First-principles data

We ran r²SCAN+rVV10 on the reaction Mo(CO)6 → Mo(CO)5* + CO (neutral ligand's displacement) on β-Si3N4(0001) terminated with 6.0 NH2 and 6.0 NH groups per nm² (in-plane supercell area 1.50 nm²) (remark: not checked against measurements) and found that its pre-reaction adsorption energy, negative when bound is -0.42 eV, its energy of the separated products relative to the separated reactants is 0.32 eV, its reaction energy from separated reactants to separated products, best site found is 0.08 eV, its ΔE_rxn from the separated reactants to the adsorbed products, prior to desorption is 0.19 eV and its ΔE_des of the gaseous product is 0.12 eV.
We ran transition-state theory on ωB97M-V//PBE0-D3(BJ) on the gas-phase reaction GeMe3(iPr) → GeHMe3 + propene (remark: not checked against measurements) and found that its log10 of the high-pressure-limit rate constant in s⁻¹ at 200 °C is -30.6, its log10 of the high-pressure-limit rate constant in s⁻¹ at 300 °C is -22.9 and its log10 of the high-pressure-limit rate constant in s⁻¹ at 400 °C is -17.5.
When cyclo-C(CHCH2)CHCHCHCHCH adsorbed on Mo(110) is calculated with RPBE//rev-vdW-DF2 (remark: the same calculation in rev-vdW-DF2 missed its lab check on binding energies), the harmonic Gibbs free energy of adsorption at 10 Pa and 200 °C is -0.45 eV, the harmonic Gibbs free energy of adsorption at 10 Pa and 300 °C is -0.13 eV and the harmonic Gibbs free energy of adsorption at 10 Pa and 400 °C is 0.19 eV.
We ran LAK on r²SCAN geometries on an O atom (neighbours Ga at 1.86 Å (which has 4 O), Zn at 2.06 Å (5 O), Zn at 2.13 Å (4 O), Zn at 2.15 Å (4 O); 2.4 Å from the defect) at interstitial H (charge 0; as H on metal; nearest metals Zn at 1.7 Å, Zn at 1.7 Å, Zn at 2.6 Å, Zn at 2.7 Å and Zn at 3.0 Å) in amorphous InGaZnO4 (cooled at 270 K/ps) (remark: a learned potential made the glass; this form is never the stable one in HSE06) and found that its s contribution to the local spin moment in the PAW sphere is 0.004 electrons and its p-orbital spin population in the atom's PAW sphere is 0.079 electrons.
When polar orthorhombic (Pca21) Hf0.5Zr0.5O2 with Sc on 3.12% of the cation sites and Ta on 3.12% of the cation sites (unstressed, disorder represented by a single Hf15Zr15ScTaO64 quasirandom cell) is calculated with r²SCAN+rVV10 (remark: not checked against measurements), the polycrystalline bulk modulus in the Hill approximation is 218 GPa and the polycrystalline shear modulus in the Hill approximation is 115 GPa.
We ran PBE0-D3(BJ)//ωB97X-D3(BJ) on the gas-phase dissociative ionization e⁻ + Fe(CO)3(SMe2) → Fe(CO)2(SMe2)⁺ + CO + 2 e⁻ (remark: not checked against measurements; a ground state's spin is unsure) and found that its thermodynamic threshold energy at 0 K is 7.55 eV.
We ran PBEsol on HSE06 geometries on a Si-for-Zr substitution in baddeleyite (ZrO2) (charge -1, spin 1/2, about C1 symmetry, nucleus: O with 3 Zr at 2.08 to 2.18 Å, 2.69 Å from the atom with the most spin) and found that its isotropic ¹⁷O hyperfine constant A_iso is -22.0 MHz, its anisotropic ¹⁷O hyperfine coupling constant b (A∥ = a + 2b) is -2.93 MHz, its nuclear quadrupole coupling constant of ¹⁷O is 0.75 MHz and its spin density integrated over the atom's Voronoi cell is 0.037 electrons.
When the W_n cluster (n = 3) adsorbed on a 1T-phase PtSe2 monolayer (lowest-lying isomer found, unreacted with the support) is calculated with rev-vdW-DF2 (remark: the same calculation in r2SCAN+rVV10 missed its lab check; rests on an intact structure that is metastable against reacting with the surface; the flat form isn't level), the E/atom above the bulk metal is 3.74 eV and the cohesive energy per atom of the adsorbed cluster, including its bonding to the surface, vs. free atoms (positive = bound) is 4.99 eV.
We ran r2SCAN meta-GGA on the Ir adatom on the Si-terminated (011) surface of MnP-type IrSi (bulk-terminated, minimum-surface-energy termination) (remark: not checked against measurements; the perfect crystal would probably distort at 0 K; uses lower magnetic states in which it wasn't relaxed; the crystal distorts easily, so it may depend on the cell; may not be converged with the cell's size) and found that its effective formation energy with chemical potentials set by the stoichiometric bulk crystal at 300 °C is 1.13 eV.
We ran HISS on a Si dangling bond (backed by three Si) near the interface of SiO2 on Si(001) (model 3) (0.8 Å into the Si from interface 2, total charge -1, reaction: Si-H + H in a bond of the channel → bare Si + H2) (remark: one path at one site in one model; the bonds that change differ from those named; the products have a lower arrangement; the same calculation in HSE06 missed its lab check) and found that its energy of the transition state relative to the final state is 0.62 eV.
We ran r²SCAN with HSE06 band edges on Mn in an interstitial position in tetragonal rutile SnO2 (under the most favourable growth conditions for the dopant, Δμ_Mn = -1.28 eV relative to the elemental phase) (remark: a lower state may be missing; not checked against measurements) and found that its formation energy in the +2 charge state with the Fermi level at the valence band maximum is -2.99 eV.
When layered hexagonal phase of GaN with an yttrium cation fraction of 8.33%, constrained to stay flat (lattice-matched in plane to wurtzite (0001), biaxially strained by +1%, one SQS supercell (Ga44Y4N48)) is calculated with DFT-LDA (remark: not checked against measurements), the relative energy with respect to the wurtzite film is 457.3 meV per formula unit.
When ZrO2:Y,Nb (6.25 and 6.25 cat%, respectively) in the monoclinic P21/c phase (coherent with the (001) plane of the polar phase at 0% biaxial strain, in its own most stable orientation, one SQS supercell (Zr28Y2Nb2O64)) is calculated with r²SCAN+rVV10 (remark: not checked against measurements), the energy relative to the polar orthorhombic Pca2_1 film is -23.9 meV per formula unit.
We ran r²SCAN + defect scattering theory on a Si self-interstitial in MoSi2 (space group No. 139) (remark: not checked against measurements; only the initial slope, as a whole at.% may add far less; may not be converged with the cell's size; another form has nearly the same energy) and found that its average residual resistivity per at.% over crystal directions, dilute limit is 224 μΩ cm per at.%, its a-axis residual resistivity per atomic percent in the dilute limit is 226 μΩ cm per at.% and its specific residual resistivity along the c axis (dilute limit) is 219 μΩ cm per at.%.
When a free-standing fluorite-type CeO2 (Fm-3m) nanosheet with (110) faces and 8 cation layers (6 H2O(ads) per side per cell, cell area 42 Å²) is calculated with r²SCAN+rVV10 (remark: not checked against measurements), the mean interplanar spacing of cation planes 1 and 2 over both film surfaces, indexed from each surface inwards is 1.972 Å, the mean interplanar spacing of cation planes 2 and 3 over both film surfaces, indexed from each surface inwards is 1.891 Å, the mean interplanar spacing of cation planes 3 and 4 over both film surfaces, indexed from each surface inwards is 1.935 Å and the mean interplanar spacing of cation planes 4 and 5 over both film surfaces, indexed from each surface inwards is 1.908 Å.
We ran HSE06 hybrid DFT on interstitial As in zinc-blende InP (space group F-43m) (remark: a lower state may be missing; a charge may not be stable; the guest may have taken a host atom's site; this method missed its lab check) and found that its (3+/1+) level relative to the valence band maximum is 0.27 eV and its (3+/1+) level's depth below the conduction band minimum is 1.15 eV.